compound  system  functional  remark  Rh-F separation at the saddle point (bond formed in the reaction) [Å]  Rh–F separation at the saddle point (shortest of 3 bonds broken in the reaction) [Å]  Rh–F separation at the saddle point (longest of 3 bonds broken in the reaction) [Å]  ω_imag at the TS, lower bound on its absolute value [1/cm]
Rh(111) with 9.1 F per nm² on its terrace  etch step *RhF + *F → RhF2(g) (the Rh is an adatom, and takes F from the terrace), 0.99 nm² cell  r²SCAN+rVV10  r2SCAN+rVV10's magnetism here may be an artefact  2.79  2.02  2.54  111